{"formula": "cubic Cu2ZnO4", "sg": "Fd-3m", "case": "(100) surface", "xc": "learned potential, on a structure that it relaxed and DFT didn't", "H adsorption energy from a machine-learned potential (structure relaxed with the same potential) [eV]": -2.45, "energy of adsorption of OH from a machine-learning force field (MLFF) at the MLFF-relaxed geometry [eV]": 0.96, "energy of adsorption of OOH from a machine-learning force field (MLFF) at the MLFF-relaxed geometry [eV]": 4.16}